First-principles data

compound	symmetry	system	functional	remark	result	expt.
tetragonal FeRuCo3Ni3	No. 115	-	PBE	-	density of states within about 0.2 eV of the Fermi level 1.181 states/eV per atom; spin polarisation near the Fermi level -17.76 %; largest spin moment on one atom 2.742 μB	-
orthorhombic Mo2Fe	No. 69	under uniaxial strain of +1% in the [001] direction	vdW-DF-C09	-	density of states within about 0.2 eV of the Fermi level 0.693 states/eV per atom; mean Fermi velocity 5.257 10⁵ m/s; spin polarisation near the Fermi level 5.76 %; largest spin moment on one atom 2.229 μB	-
orthorhombic MnFePtPd	No. 47	-	PBEsol	not the ground state	density of states within about 0.2 eV of the Fermi level 1.108 states/eV per atom; mean Fermi velocity 3.103 10⁵ m/s; spin polarisation near the Fermi level -41.82 %; largest spin moment on one atom 3.479 μB	-
Cd2Pd	I4/mmm	-	optB88-vdW	-	density of states within about 0.2 eV of the Fermi level 0.352 states/eV per atom; mean Fermi velocity 10.19 10⁵ m/s	-
TaC	F-43m	-	r2SCAN	-	density of states within about 0.2 eV of the Fermi level 0.321 states/eV per atom; mean Fermi velocity 7.570 10⁵ m/s; shear modulus (Hill average) 90.65 GPa; Young's modulus (Hill average) 241.2 GPa; energy relative to the rocksalt structure 486.2 meV/atom	TaC (Fm-3m): shear modulus 221 GPa, Young's modulus 560 GPa
rock-salt AlSb	Fm-3m	-	PBE	-	density of states within about 0.2 eV of the Fermi level 0.578 states/eV per atom; mean Fermi velocity 8.688 10⁵ m/s	-
1T-TiSe2	P-3m1	at 3 GPa	GFN1-xTB (tight binding)	doubtful: it relaxed to a cell whose proportions differ from the given one's by over 8%	density of states within about 0.2 eV of the Fermi level 2.155 states/eV per atom; mean Fermi velocity 0.561 10⁵ m/s	-
rhombohedral TaTiW5Mo	No. 160	-	LDA	-	density of states within about 0.2 eV of the Fermi level 0.531 states/eV per atom	-
hexagonal close-packed Tc	-	under uniaxial strain of +2.4% in the [1-100] direction	PBE	-	density of states within about 0.2 eV of the Fermi level 1.088 states/eV per atom; mean Fermi velocity 4.657 10⁵ m/s; uniaxial stress, positive in tension 7.700 GPa	-
trigonal CGeSi4	No. 156	-	PBE	doubtful	density of states within about 0.2 eV of the Fermi level 0.107 states/eV per atom	-
monoclinic W3Ta5	No. 10	lattice parameters set to W3Mo5 values	PW91	-	density of states within about 0.2 eV of the Fermi level 0.730 states/eV per atom	-
monoclinic ordered PdGe0.25Si0.75	No. 6	-	LAK	-	density of states within about 0.2 eV of the Fermi level 0.230 states/eV per atom	-
B2 RuAl	-	biaxial ε∥ = +1.2%, (001) plane	revTPSS	-	density of states within about 0.2 eV of the Fermi level 0.793 states/eV per atom; mean Fermi velocity 5.531 10⁵ m/s; energy relative to the unstrained cell 4.153 meV/atom; mean in-plane stress, positive in tension 4.122 GPa	-
tetragonal Sr2BiTaO6	No. 123	-	PBEsol	-	density of states within about 0.2 eV of the Fermi level 0.107 states/eV per atom	-
Mo2As2O	R-3m	-1.5% uniaxial strain along [0001]	PBE	-	density of states within about 0.2 eV of the Fermi level 0.719 states/eV per atom	-
cubic LiZn	No. 221	-	revPBE	-	density of states within about 0.2 eV of the Fermi level 0.306 states/eV per atom; mean Fermi velocity 10.88 10⁵ m/s	-